DFT results

Formula	Symmetry	Case	Theory	Remark	Result
Te3 Ti1	P21/m	-	r²SCAN+D3(BJ)	-	cell length a 5.868 angstrom; lattice parameter b 3.734 angstrom; cell parameter along the c axis 9.969 angstrom; volumetric mass density 6.621 g/cm3; average distance from each atom to its closest neighbor 2.815 angstrom; lattice parameter β (conventional cell) 98.50 °
Cl2 F4 Rb2 Zr1	C2/m	-	r2SCAN	doubtful: two programs disagree under PBEsol	cell length a 12.39 angstrom
Bi2 Co1 O6	P-31m	+0.8% uniaxial deformation along [0001]	r2SCAN	-	cell length a 5.444 angstrom; volumetric mass density 8.380 g/cm3
Pt1 Ta2	I4/mmm	-	r2SCAN	-	cell length a 2.826 angstrom; cell parameter along the c axis 12.69 angstrom; volumetric mass density 18.26 g/cm3; average distance from each atom to its closest neighbor 2.826 angstrom